{"compound": "a-(La2O3)0.408(SiO2)0.592", "method": "r2SCAN+rVV10", "remark": "a learned potential made the glass", "material density [g/cm³]": 4.990, "elastic modulus (E) [GPa]": 72.7, "avg. CN of cations": 5.93, "average bond length [angstrom]": 2.269, "formation energy [eV atom⁻¹]": -3.49}
{"compound": "amorphous Ni51Y39W10", "method": "r2SCAN", "remark": "a learned potential made the glass", "material density [g/cm³]": 7.452, "mean coordination number": 11.7, "average bond length [angstrom]": 2.946, "formation energy [eV atom⁻¹]": -0.160}
{"compound": "amorphous Ge47S30Te23", "method": "r2SCAN+rVV10", "remark": "a learned potential made the glass", "material density [g/cm³]": 4.474, "elastic modulus (E) [GPa]": 30.0, "mean coordination number": 2.94, "average bond length [angstrom]": 2.490, "formation energy [eV atom⁻¹]": -0.0770}
{"compound": "a-(TiO2)0.582(Al2O3)0.213(Ta2O5)0.206", "method": "r2SCAN+rVV10", "remark": "a learned potential made the glass", "material density [g/cm³]": 5.236, "elastic modulus (E) [GPa]": 121, "avg. CN of cations": 5.35, "average bond length [angstrom]": 1.917, "formation energy [eV atom⁻¹]": -3.18}
{"compound": "a-Ge40Sb16Se21S23 (at.%)", "method": "r2SCAN+rVV10", "remark": "a learned potential made the glass", "material density [g/cm³]": 4.553, "elastic modulus (E) [GPa]": 34.5, "mean coordination number": 2.96, "average bond length [angstrom]": 2.474, "formation energy [eV atom⁻¹]": -0.110}
{"compound": "a-(Al2O3)0.408(SiO2)0.521(HfO2)0.07", "method": "r2SCAN+rVV10", "remark": "a learned potential made the glass", "material density [g/cm³]": 3.061, "elastic modulus (E) [GPa]": 106, "avg. CN of cations": 4.32, "average bond length [angstrom]": 1.759, "formation energy [eV atom⁻¹]": -3.11}
{"compound": "amorphous Y66Nb28Ti6 oxide", "method": "r2SCAN+rVV10", "remark": "a learned potential made the glass", "material density [g/cm³]": 5.137, "elastic modulus (E) [GPa]": 111, "avg. CN of cations": 6.43, "average bond length [angstrom]": 2.208, "formation energy [eV atom⁻¹]": -3.55}
{"compound": "a-(B2O3)0.197(SiO2)0.382(MgO)0.344(Al2O3)0.076", "method": "r2SCAN+rVV10", "remark": "a learned potential made the glass", "material density [g/cm³]": 2.529, "elastic modulus (E) [GPa]": 77.4, "avg. CN of cations": 3.98, "average bond length [angstrom]": 1.716, "formation energy [eV atom⁻¹]": -2.87}
{"compound": "a-(Ta2O5)0.429(HfO2)0.571", "method": "r2SCAN+rVV10", "remark": "a learned potential made the glass", "material density [g/cm³]": 8.360, "elastic modulus (E) [GPa]": 120, "avg. CN of cations": 6.02, "average bond length [angstrom]": 2.028, "formation energy [eV atom⁻¹]": -3.28}
{"compound": "a-(Al2O3)0.562(ZrO2)0.438", "method": "r2SCAN+rVV10", "remark": "a learned potential made the glass", "material density [g/cm³]": 3.942, "elastic modulus (E) [GPa]": 151, "avg. CN of cations": 5.11, "average bond length [angstrom]": 1.923, "formation energy [eV atom⁻¹]": -3.35}
{"compound": "Fe68Si15P17 metallic glass (at.%)", "method": "r2SCAN", "remark": "a learned potential made the glass", "material density [g/cm³]": 6.716, "mean coordination number": 11.9, "average bond length [angstrom]": 2.550, "formation energy [eV atom⁻¹]": -0.141}
{"compound": "amorphous Pb31Si21La19Te29 oxide", "method": "r2SCAN+rVV10", "remark": "a learned potential made the glass", "material density [g/cm³]": 5.985, "elastic modulus (E) [GPa]": 41.9, "avg. CN of cations": 4.97, "average bond length [angstrom]": 2.244, "formation energy [eV atom⁻¹]": -2.14}
{"compound": "a-Ge19Sb45S36 (at.%)", "method": "r2SCAN+rVV10", "remark": "a learned potential made the glass", "material density [g/cm³]": 4.699, "elastic modulus (E) [GPa]": 27.0, "mean coordination number": 2.86, "average bond length [angstrom]": 2.580, "formation energy [eV atom⁻¹]": -0.0640}
{"compound": "amorphous In62Sn13Zn13Ga12 oxide", "method": "r2SCAN+rVV10", "remark": "a learned potential made the glass", "material density [g/cm³]": 6.569, "elastic modulus (E) [GPa]": 115, "avg. CN of cations": 5.46, "average bond length [angstrom]": 2.110, "formation energy [eV atom⁻¹]": -1.79}
{"compound": "a-(ZrO2)0.88(HfO2)0.05(TeO2)0.07", "method": "r2SCAN+rVV10", "remark": "a learned potential made the glass", "material density [g/cm³]": 5.719, "elastic modulus (E) [GPa]": 130, "avg. CN of cations": 6.36, "average bond length [angstrom]": 2.126, "formation energy [eV atom⁻¹]": -3.48}
{"compound": "a-Ge6Sb17Se77 (at.%)", "method": "a learned potential", "mass density ρ_m [g/cm³]": 4.622, "number density (ρ_N) [atoms/nm³]": 32.42}
{"compound": "amorphous La70Hf30 oxynitride with 10% N", "method": "r2SCAN+rVV10", "remark": "a learned potential made the glass", "material density [g/cm³]": 7.112, "elastic modulus (E) [GPa]": 85.3, "avg. CN of cations": 6.28, "average bond length [angstrom]": 2.369, "formation energy [eV atom⁻¹]": -3.49}
{"compound": "a-(Ta2O5)0.68(La2O3)0.32", "method": "r2SCAN+rVV10", "remark": "a learned potential made the glass", "material density [g/cm³]": 7.374, "elastic modulus (E) [GPa]": 84.1, "avg. CN of cations": 6.27, "average bond length [angstrom]": 2.173, "formation energy [eV atom⁻¹]": -3.29}
{"compound": "a-(ZnO)0.52(SnO2)0.32(GeO2)0.16", "method": "r2SCAN+rVV10", "remark": "a learned potential made the glass", "material density [g/cm³]": 5.743, "elastic modulus (E) [GPa]": 93.1, "avg. CN of cations": 4.83, "average bond length [angstrom]": 1.990, "formation energy [eV atom⁻¹]": -1.67}
{"compound": "amorphous Al69B31 oxynitride with 34% N", "method": "r2SCAN+rVV10", "remark": "a learned potential made the glass", "material density [g/cm³]": 2.808, "elastic modulus (E) [GPa]": 148, "avg. CN of cations": 3.98, "average bond length [angstrom]": 1.742, "formation energy [eV atom⁻¹]": -2.35}
{"compound": "a-In7Sb55Te30Se8 (at.%)", "method": "r2SCAN+rVV10", "remark": "a learned potential made the glass", "material density [g/cm³]": 5.983, "elastic modulus (E) [GPa]": 27.0, "mean coordination number": 2.95, "average bond length [angstrom]": 2.884, "formation energy [eV atom⁻¹]": -0.0169}
{"compound": "amorphous As40Se40Te20", "method": "r2SCAN+rVV10", "remark": "a learned potential made the glass", "material density [g/cm³]": 4.788, "elastic modulus (E) [GPa]": 16.6, "mean coordination number": 2.42, "average bond length [angstrom]": 2.508, "formation energy [eV atom⁻¹]": 0.0194}
{"compound": "a-Si0.61Al0.39O1.182N0.415", "method": "r2SCAN+rVV10", "remark": "a learned potential made the glass", "material density [g/cm³]": 2.816, "elastic modulus (E) [GPa]": 143, "avg. CN of cations": 4.19, "average bond length [angstrom]": 1.740, "formation energy [eV atom⁻¹]": -2.47}
{"compound": "a-Ge40Te22Se38 (at.%)", "method": "r2SCAN+rVV10", "remark": "a learned potential made the glass", "material density [g/cm³]": 4.841, "elastic modulus (E) [GPa]": 21.7, "mean coordination number": 2.77, "average bond length [angstrom]": 2.505, "formation energy [eV atom⁻¹]": -0.0865}
{"compound": "a-(ZrO2)0.824(La2O3)0.129(Bi2O3)0.047", "method": "r2SCAN+rVV10", "remark": "a learned potential made the glass", "material density [g/cm³]": 5.996, "elastic modulus (E) [GPa]": 117, "avg. CN of cations": 6.58, "average bond length [angstrom]": 2.243, "formation energy [eV atom⁻¹]": -3.54}
{"compound": "a-(SnO2)0.503(Ga2O3)0.198(ZnO)0.299", "method": "r2SCAN+rVV10", "remark": "a learned potential made the glass", "material density [g/cm³]": 6.058, "elastic modulus (E) [GPa]": 125, "avg. CN of cations": 5.14, "average bond length [angstrom]": 2.000, "formation energy [eV atom⁻¹]": -1.80}
{"compound": "amorphous Hf65Y35 oxide", "method": "r2SCAN+rVV10", "remark": "a learned potential made the glass", "material density [g/cm³]": 7.928, "elastic modulus (E) [GPa]": 125, "avg. CN of cations": 6.33, "average bond length [angstrom]": 2.172, "formation energy [eV atom⁻¹]": -3.78}
{"compound": "Fe59Ta7Si18P16 metallic glass (at.%)", "method": "r2SCAN", "remark": "a learned potential made the glass", "material density [g/cm³]": 7.580, "mean coordination number": 11.6, "average bond length [angstrom]": 2.567, "formation energy [eV atom⁻¹]": -0.177}
{"compound": "amorphous Ge15S70Te15", "method": "r2SCAN+rVV10", "remark": "a learned potential made the glass", "material density [g/cm³]": 3.075, "elastic modulus (E) [GPa]": 13.8, "mean coordination number": 2.32, "average bond length [angstrom]": 2.263, "formation energy [eV atom⁻¹]": -0.0633}
{"compound": "a-(Al2O3)0.195(HfO2)0.376(Y2O3)0.148(ZrO2)0.282", "method": "r2SCAN+rVV10", "remark": "a learned potential made the glass", "material density [g/cm³]": 6.174, "elastic modulus (E) [GPa]": 140, "avg. CN of cations": 5.97, "average bond length [angstrom]": 2.099, "formation energy [eV atom⁻¹]": -3.62}
{"compound": "a-(SiO2)0.565(MgO)0.305(Y2O3)0.13", "method": "r2SCAN+rVV10", "remark": "a learned potential made the glass", "material density [g/cm³]": 3.391, "elastic modulus (E) [GPa]": 101, "avg. CN of cations": 4.83, "average bond length [angstrom]": 1.951, "formation energy [eV atom⁻¹]": -3.20}
{"compound": "a-Si0.91Ca0.09O0.975N0.623", "method": "r2SCAN+rVV10", "remark": "a learned potential made the glass", "material density [g/cm³]": 2.690, "elastic modulus (E) [GPa]": 135, "avg. CN of cations": 4.19, "average bond length [angstrom]": 1.782, "formation energy [eV atom⁻¹]": -2.18}